Calculated properties

compound; space group; functional; density [g/cm³]; mean distance to the nearest neighbour [Å]; lattice constant a [Å]; lattice constant c [Å]; mean distance from the Hf site to its 6 nearest neighbours [Å]; experimental value
tetragonal TaHfC2 (tantalum hafnium carbide); P4/mmm; PBE; 13.47; 2.270; 3.226; 4.541; 2.278; Ta0.5Hf0.5C (alloy, rock salt, Fm-3m): density = 13.6 g/cm³ (X-ray diffraction)